DFT results

1. ScIrGa4 in Cmcm, orthorhombic: r2SCAN reflectance at 450 nm 56 %, reflectance at 550 nm 59 %, reflectance at 633 nm 59 %, reflectance at 650 nm 59 %
2. Mn5Rh3 in Cmmm: r2SCAN reflectance at 450 nm 59 %, reflectance at 550 nm 59 %, reflectance at 633 nm 60 %, reflectance at 650 nm 60 %
3. Nb3Mo13 in Pm-3m, cubic: r2SCAN reflectance at 450 nm 60 %, reflectance at 550 nm 59 %, reflectance at 633 nm 60 %, reflectance at 650 nm 61 %
4. TeSe in Cmcm, orthorhombic: r2SCAN+rVV10 reflectance at 450 nm 92 %, reflectance at 550 nm 93 %, reflectance at 633 nm 93 %, reflectance at 650 nm 93 %
5. Y5Br8 in C2/m: r2SCAN+rVV10 reflectance at 450 nm 14 %, reflectance at 550 nm 21 %, reflectance at 633 nm 31 %, reflectance at 650 nm 31 %
6. Ni4CuN in C2/c, monoclinic: r2SCAN reflectance at 450 nm 50 %, reflectance at 550 nm 55 %, reflectance at 633 nm 58 %, reflectance at 650 nm 59 %
7. VRh6Pt5 in Cmmm, orthorhombic: r2SCAN reflectance at 450 nm 75 %, reflectance at 550 nm 78 %, reflectance at 633 nm 79 %, reflectance at 650 nm 79 %
8. LaSbTe in I4/mmm, tetragonal: r2SCAN+rVV10 reflectance at 450 nm 35 %, reflectance at 550 nm 28 %, reflectance at 633 nm 29 %, reflectance at 650 nm 32 %
9. Y2RhSi3 in P63/mmc: r2SCAN reflectance at 450 nm 45 %, reflectance at 550 nm 48 %, reflectance at 633 nm 51 %, reflectance at 650 nm 51 %
10. V6IrPd in Pm-3: r2SCAN reflectance at 450 nm 62 %, reflectance at 550 nm 67 %, reflectance at 633 nm 69 %, reflectance at 650 nm 70 %
11. Ag3Ga6Al in P-3m1, trigonal: r2SCAN reflectance at 450 nm 82 %, reflectance at 550 nm 81 %, reflectance at 633 nm 82 %, reflectance at 650 nm 82 %
12. SrCaMgGa in F-43m, cubic: r2SCAN reflectance at 450 nm 68 %, reflectance at 550 nm 64 %, reflectance at 633 nm 61 %, reflectance at 650 nm 60 %
13. La2Pd4Zn3Ga in P-4m2, tetragonal: r2SCAN reflectance at 450 nm 49 %, reflectance at 550 nm 59 %, reflectance at 633 nm 59 %, reflectance at 650 nm 60 %
14. MgPd3Ga2 in P4/mmm, tetragonal: r2SCAN reflectance at 450 nm 41 %, reflectance at 550 nm 46 %, reflectance at 633 nm 71 %, reflectance at 650 nm 75 %
15. La2Rh3As in R-3m, rhombohedral: r2SCAN reflectance at 450 nm 48 %, reflectance at 550 nm 53 %, reflectance at 633 nm 57 %, reflectance at 650 nm 58 %
16. Ca2Au3Al4Ge2 in Cmmm, orthorhombic: r2SCAN reflectance at 450 nm 42 %, reflectance at 550 nm 38 %, reflectance at 633 nm 49 %, reflectance at 650 nm 51 %
17. NiRhB in Fdd2, orthorhombic: r2SCAN reflectance at 450 nm 43 %, reflectance at 550 nm 49 %, reflectance at 633 nm 54 %, reflectance at 650 nm 55 %
18. CsCl-type YCu: r2SCAN reflectance at 450 nm 35 %, reflectance at 550 nm 36 %, reflectance at 633 nm 49 %, reflectance at 650 nm 55 %
19. Ba2Ca2Mg15 in R-3m, rhombohedral: r2SCAN reflectance at 450 nm 72 %, reflectance at 550 nm 78 %, reflectance at 633 nm 79 %, reflectance at 650 nm 79 %
20. Nd5Sb3 in P6_3/mcm, hexagonal: r2SCAN+rVV10 reflectance at 450 nm 39 %, reflectance at 550 nm 36 %, reflectance at 633 nm 40 %, reflectance at 650 nm 40 %
21. Sc2RuCu in P4/mmm, tetragonal: r2SCAN reflectance at 450 nm 46 %, reflectance at 550 nm 47 %, reflectance at 633 nm 49 %, reflectance at 650 nm 50 %
22. SrPdCuP2 in I-4m2: r2SCAN reflectance at 450 nm 37 %, reflectance at 550 nm 41 %, reflectance at 633 nm 43 %, reflectance at 650 nm 43 %
23. La4Bi3N2 in C2/m, monoclinic: r2SCAN+rVV10 reflectance at 450 nm 33 %, reflectance at 550 nm 33 %, reflectance at 633 nm 32 %, reflectance at 650 nm 31 %
24. La4P3F in Cmmm: r2SCAN+rVV10 reflectance at 450 nm 27 %, reflectance at 550 nm 26 %, reflectance at 633 nm 21 %, reflectance at 650 nm 19 %
25. Ba2Ni2Rh in R-3m: r2SCAN+rVV10 reflectance at 450 nm 48 %, reflectance at 550 nm 47 %, reflectance at 633 nm 49 %, reflectance at 650 nm 50 %
26. SrRuPdAs2 in I-4m2, tetragonal: r2SCAN reflectance at 450 nm 35 %, reflectance at 550 nm 42 %, reflectance at 633 nm 45 %, reflectance at 650 nm 46 %
27. CaLaMg2Ag4 in R-3m: r2SCAN reflectance at 450 nm 56 %, reflectance at 550 nm 72 %, reflectance at 633 nm 73 %, reflectance at 650 nm 73 %
28. AlB2-type CaSi2 in P6/mmm, hexagonal: r2SCAN reflectance at 450 nm 23 %, reflectance at 550 nm 55 %, reflectance at 633 nm 71 %, reflectance at 650 nm 73 %
29. La2PdPt4As3 in P-4m2: r2SCAN reflectance at 450 nm 43 %, reflectance at 550 nm 47 %, reflectance at 633 nm 47 %, reflectance at 650 nm 48 %
30. La4ScTe5 in R-3m, rhombohedral: r2SCAN+rVV10 reflectance at 450 nm 14 %, reflectance at 550 nm 18 %, reflectance at 633 nm 24 %, reflectance at 650 nm 25 %
31. LaNb2Os2 in I4/mmm: r2SCAN reflectance at 450 nm 44 %, reflectance at 550 nm 53 %, reflectance at 633 nm 50 %, reflectance at 650 nm 50 %
32. La2PdCu3Sn4 in P-4m2, tetragonal: r2SCAN reflectance at 450 nm 47 %, reflectance at 550 nm 53 %, reflectance at 633 nm 55 %, reflectance at 650 nm 55 %